compound; symmetry; system; theory; result
ε-Fe5Al8; -; -; LDA; "DOS near E_F (about ±0.4 eV) 0.616 states/eV per atom; spin polarization near the Fermi level -50.20 %; maximum atom-resolved spin moment 1.665 Bohr magnetons"
NiCuAl3; P3m1; neutral Cu-on-Ni antisite, 30-atom cell; r2SCAN; DOS near E_F (about ±0.4 eV) 0.200 states/eV per atom